InAlTe2 (I4/mcm) (initial space group I4/mcm) was studied in r2SCAN meta-GGA, where its median optical transition energy equals 3.627 eV.
YbZnSbF (P4/nmm) (on the lattice of EuZnSbF) was studied in DFT (PBEsol), where its median optical transition energy equals 3.378 eV.
Within r2SCAN meta-GGA, Pb2SnZr3O9 (Cmmm) is found to have a median optical transition energy of 6.146 eV.
Within r2SCAN meta-GGA, Cs2GaH4F (P4/mmm) (on the lattice of Cs2AlH4F) is found to have a median optical transition energy of 8.610 eV.
Within r2SCAN+D3(BJ), Pd2SnS6 (C2/m) is found to have a median optical transition energy of 2.406 eV.
In3GaAs3P (Cm) was studied in r2SCAN meta-GGA, where its median optical transition energy equals 3.836 eV.
Within Hartree-Fock, Sc3SbSe2Te4 (Pm) is found to have a median optical transition energy of 9.360 eV.
rock-salt SnTe (Fm-3m) (+0.5% uniaxial strain along [111]) was studied in mBJ, where its median optical transition energy equals 1.571 eV.